Computed values

Compound, Case, Method, Remark, Result
gas-phase formation of SnI₄ and CH₄ from Sn(CH₃)I₃ and HI by protonolysis, -, r2SCAN-D4//ωB97X-D3(BJ), -, molar reaction enthalpy ΔrH at T = 298 K -104.2 kJ/mol
the gas-phase ligand exchange CuI + Al(C2H5)3 → Cu(C2H5) + Al(C2H5)2I, -, PBE0-D3(BJ)//ωB97X-D3(BJ), not checked against measurements, molar reaction enthalpy ΔrH at T = 298 K 16.8 kJ/mol
gas-phase formation of TiH₂I₂ and HI from TiHI₃ and H₂ by protonolysis, -, ωB97M-V//ωB97X-D3(BJ), this method missed its lab check on transition metals' reaction enthalpies, molar reaction enthalpy ΔrH at T = 298 K 164.2 kJ/mol; Gibbs free energy of reaction at 100 °C and 1 bar 149.9 kJ/mol; Gibbs free energy of reaction at 200 °C and 1 bar 145.5 kJ/mol; Gibbs free energy of reaction at 300 °C and 1 bar 141.2 kJ/mol; Gibbs free energy of reaction at 400 °C and 1 bar 136.8 kJ/mol
the gas-phase ligand exchange Ti(CH3)Cl3 + AlI3 → Ti(CH3)Cl2I + AlClI2, -, CCSD(T)//ωB97X-D3(BJ), not checked against measurements, molar reaction enthalpy ΔrH at T = 298 K -0.4 kJ/mol
gas-phase abstraction Sc(Me-amd)Cp2 + H → Sc(CH3NC(CH2)NCH3)Cp2 + H2, "Me-amd: N,N'-dimethylacetamidinate", r2SCAN-D4//ωB97X-D3(BJ), the same calculation in ωB97M-V missed its lab check on transition metals' reaction enthalpies, molar reaction enthalpy ΔrH at T = 298 K -50.3 kJ/mol
gas-phase abstraction Al(CH3CH(CH3)O)(CH3)2 + Cl → Al(CH3CH(CH3)O)(CH2)(CH3) + HCl, -, r2SCAN-D4//ωB97X-D3(BJ), -, molar reaction enthalpy ΔrH at T = 298 K -30.7 kJ/mol
gas-phase abstraction Pt(MeCp)(CH3)3 + CF3 → Pt(MeCp)(CH2)(CH3)2 + CHF3, -, r2SCAN-D4//ωB97X-D3(BJ), the same calculation in ωB97M-V missed its lab check on transition metals' reaction enthalpies, molar reaction enthalpy ΔrH at T = 298 K -25.8 kJ/mol
gas-phase ligand-exchange reaction Al(C₂H₅)₂Cl + Zn(C₂H₅)₂ → Al(C₂H₅)₃ + Zn(C₂H₅)Cl, -, ωB97M-V//ωB97X-D3(BJ), not checked against measurements, molar reaction enthalpy ΔrH at T = 298 K 12.5 kJ/mol; Gibbs free energy of reaction at 100 °C and 1 bar 15.2 kJ/mol; Gibbs free energy of reaction at 200 °C and 1 bar 16.0 kJ/mol; Gibbs free energy of reaction at 300 °C and 1 bar 16.9 kJ/mol; Gibbs free energy of reaction at 400 °C and 1 bar 17.7 kJ/mol
gas-phase formation of In(PH₂)Cl₂ and HCl from InCl₃ and PH₃ by protonolysis, -, CCSD(T)//ωB97X-D3(BJ), -, molar reaction enthalpy ΔrH at T = 298 K 36.8 kJ/mol
gas-phase protolysis MoHCp(CO)3 + N2H4 → MoH(NH2NH)(CO)3 + CpH, -, ωB97M-V//ωB97X-D3(BJ), this method missed its lab check on transition metals' reaction enthalpies, molar reaction enthalpy ΔrH at T = 298 K 159.3 kJ/mol; Gibbs free energy of reaction at 100 °C and 1 bar 152.5 kJ/mol; Gibbs free energy of reaction at 200 °C and 1 bar 150.5 kJ/mol; Gibbs free energy of reaction at 300 °C and 1 bar 148.5 kJ/mol; Gibbs free energy of reaction at 400 °C and 1 bar 146.5 kJ/mol
gas-phase formation of In(CH₃S)Cl₂ and HCl from InCl₃ and CH₃SH by protonolysis, -, PW6B95-D3(BJ)//ωB97X-D3(BJ), -, molar reaction enthalpy ΔrH at T = 298 K 17.1 kJ/mol
gas-phase formation of NbF₃I₂ and HF from NbF₄I and HI by protonolysis, -, PW6B95-D3(BJ)//ωB97X-D3(BJ), the same calculation in ωB97M-V missed its lab check on transition metals' reaction enthalpies, molar reaction enthalpy ΔrH at T = 298 K 31.1 kJ/mol
formation of Ru(SiCl₃)Cl(CO)₃ from RuCl₂(CO)₃ and SiCl₂ via gas-phase insertion, -, CCSD(T)//ωB97X-D3(BJ), the same calculation in ωB97M-V missed its lab check on transition metals' reaction enthalpies, molar reaction enthalpy ΔrH at T = 298 K -295.2 kJ/mol
the gas-phase abstraction Ni(Me-amd)2 + H → Ni(CH3NC(CH3)NCH2)(Me-amd) + H2, "Me-amd: N,N'-dimethylacetamidinate", PW6B95-D3(BJ)//ωB97X-D3(BJ), the same calculation in ωB97M-V missed its lab check on transition metals' reaction enthalpies; spin-contaminated, molar reaction enthalpy ΔrH at T = 298 K -94.0 kJ/mol
gas-phase protolysis PtH2(CH3)Cp + H2 → PtH3Cp + CH4, -, ωB97M-V//ωB97X-D3(BJ), this method missed its lab check on transition metals' reaction enthalpies, molar reaction enthalpy ΔrH at T = 298 K -86.5 kJ/mol; Gibbs free energy of reaction at 100 °C and 1 bar -99.2 kJ/mol; Gibbs free energy of reaction at 200 °C and 1 bar -102.2 kJ/mol; Gibbs free energy of reaction at 300 °C and 1 bar -104.8 kJ/mol; Gibbs free energy of reaction at 400 °C and 1 bar -107.1 kJ/mol
gas-phase formation of WH₃(O)Cl and HCl from WH₂(O)Cl₂ and H₂ by protonolysis, -, ωB97M-V//ωB97X-D3(BJ), this method missed its lab check on transition metals' reaction enthalpies, molar reaction enthalpy ΔrH at T = 298 K 85.2 kJ/mol; Gibbs free energy of reaction at 100 °C and 1 bar 75.4 kJ/mol; Gibbs free energy of reaction at 200 °C and 1 bar 73.0 kJ/mol; Gibbs free energy of reaction at 300 °C and 1 bar 70.8 kJ/mol; Gibbs free energy of reaction at 400 °C and 1 bar 68.7 kJ/mol